Calculated properties

- Y4SiAs2Se (I-4m2), Sb substituting for As (site 2 of 2), 1 in 8: PET-MAD-S 1.6 (machine-learned potential) energy of substitution 1.1 eV
- perovskite Ti3AlC, vanadium atom occupying a titanium lattice site, on 1 of 24 sublattice sites: r2SCAN meta-GGA energy of substitution 0.8 eV
- D022 TaPd3, titanium atom occupying a palladium lattice site (site 1 of 2), on 1 of 27 sublattice sites: DFT (PBEsol) energy of substitution 0.7 eV
- CaYSc2Se4 (P2/m), Pb substituting for Ca, 1 in 4: r2SCAN+SOC (remark: doubtful: it includes the strain energy of another functional's geometry) energy of substitution 4.2 eV